When BaNi$_2$P$_2$ in I4/mmm is calculated with DFT (r2SCAN), the compression modulus is 81 GPa.